Within r²SCAN+rVV10, Ta2Co (space group I4/mcm) is found to have an elongation of the crystal's equilibrium form of 1.01, a flatness of the Wulff polyhedron of 1, a weighted surface energy γ̄ (Wulff shape) of 3.25 J/m2, a formation energy of a 5-nanometer particle of 0.193 eV atom⁻¹, a Wadell sphericity of the Wulff polyhedron of 0.97 and a contribution of {001} to the surface area of the equilibrium crystal shape (ECS) of 3.9 %.